First-principles data

tetragonal Pt2Si (I4/mmm), hop of a host Si atom into an adjacent Si vacancy, 4.08 Å jump with fractional vector -0.5, 0.5, -0.5 by PBEsol + a wind-force scattering model (remark: the same calculation in r2SCAN missed its lab check; the calculated sign isn't robust; its sign is often wrong in transition metals; the jump passes through an intermediate minimum) → wind effective charge–resistivity product K for current along the hop direction (negative if the atom is pushed with the electrons) 17 micro-ohm cm
gas-phase dissociation SnH3(OiPr) → SnH2(OiPr) + H by PBE0-D3(BJ)//ωB97X-D3(BJ) (remark: not checked against measurements) → bond dissociation energy at 0 K 2.99 eV
the aqueous reaction HF + SiF2(NH2)(NHSiH3) → SiH3(NH2) + SiF3(NH2), undissociated molecules at 1 mol/L in pure water, no explicit solvent by ωB97M-V/C-PCM//B3LYP-D4 (remark: checked against only a few measurements) → reaction free energy at 25 °C -59.7 kJ mol⁻¹
gas-phase ion-pair formation e⁻ + TaF5(thf) → TaF5⁻ + THF⁺ + e⁻, thf: tetrahydrofuran by ωB97M-V//ωB97X-D3(BJ) (remark: not checked against measurements) → thermodynamic energy threshold E_thr at 0 K 9.36 eV